compound, case, method, remark, E_des of the etch product [eV]
"ZrF₄ (β polymorph), (100) surface", "reaction Zr(OH)* + 3 F* → Zr vacancy + ZrF3(OH)(g) at a top Zr atom (originally bonded to 6 F), 1.54 nm² surface cell", rev-vdW-DF2//r2SCAN+rVV10, not checked against measurements, 2.81